* Ag(100)/ML MoSSe (S side down): r2SCAN+rVV10 with HSE06 band edges (remark: this method failed a lab check: a barrier's change between two contacts, against spectra) φ_Bn 0.319 eV, φ_Bp 1.63 eV
* MgTe(10-10) [P6_3mc] on Nb2O5(111) [C2/c]: r2SCAN+rVV10 interface separation energy 0.838 J/m^2, minimum atom–atom distance between film and substrate 2.00 angstrom, interfacial dipole 1.02 eV